When Ti₅N₄ (P3̄m1) is calculated with r2SCAN meta-GGA, the formation energy is -1.79 eV per atom.
We ran r2SCAN meta-GGA on V2CdC (P-3m1) and found that its formation energy is -0.38 eV per atom.